Simulation summary

Task: estimate the r2SCAN+rVV10 result for the point defect In_{Au} in LaAuBi (space group P63/mmc) (1 out of 12).
Answer: energy of substitution 1.4 eV

Q: What does r2SCAN meta-GGA give for the point defect Zn_{In} (site 6 of 7) in Ti5In11 (space group P4mm) (1 out of 22)?
A: The energy of substitution is 0.1 eV.

Q: What does DFT (PBEsol) give for the point defect Au_{Mg} in Mg2CdS2Se (space group Cmc21) (1 out of 12)?
A: The energy of substitution is 3.9 eV.

Q: What does DFT (PBEsol) give for Mg substituting for In (site 2 of 2) in CoIn (space group P6/mmm) (1 in 18)?
A: The energy of substitution is 0.2 eV.

Q: What does DFT (PBEsol) give for the point defect S_{As} (next to 4 Ga) in InGa2P2As (space group Pmm2) (1 out of 4) (remark: doubtful)?
A: The energy of substitution is 0.2 eV.

Q: What does PET-OMat-S (machine-learned potential) give for the point defect Sr_{Lu} in Lu3TlC (space group Pm-3m) (1 out of 24)?
A: The energy of substitution is 1.8 eV.

Q: What does DFT-LDA give for the point defect Lu_{U} in cubic Laves phase uranium dialuminide (1 out of 8) (remark: doubtful: it includes the strain energy of another functional's geometry)?
A: The energy of substitution is -1.2 eV.

Task: estimate the SCAN result for the point defect Pb_{Ga} in Ba2Mg6Ga3 (space group P31m) (1 out of 9) (remark: doubtful: it includes the strain energy of another functional's geometry).
Answer: energy of substitution -0.8 eV